With r2SCAN+SOC, we obtain for a neutral vacancy on the Zn sublattice (VZn) (site 3 of 3) in Ba2Ga3SiZn4 (P-4m2, No. 115) (relative to the pure elements, supercell of 30 atoms) (remark: doubtful: it includes the strain energy of another functional's geometry) a formation energy E_f of 1.0 eV.